Calculations on a single molybdenum adatom on Ru(0001) whose surface layer is a quarter Zn with DFT (PBEsol) (remark: the added element's arrangement is assumed) yield a nearest-neighbour distance to Ru at the saddle point for the most facile hop of 2.15 angstrom, a perpendicular height at the transition state for the most favourable hop, referenced to the clean surface's highest atom of 1.42 angstrom, a Bader charge in the transition state (TS) of the easiest hop of 0.44 e and an unsigned Hirshfeld spin moment of the adatom in the transition state for the easiest hop of 0.00 μ_B.